Computed values

Within optB88-vdW, the (100) surface of Hf2Ti3Ge4 [P21/c] (12.9 Å film) (remark: doubtful: it includes the strain energy of another functional's geometry) is found to have a surface energy of 1.7 J/m².

The (100) face of ScCo4Sb2 [P42/mnm] (10.9 Å slab) was studied in HSEsol, where its work function equals 4.5 eV.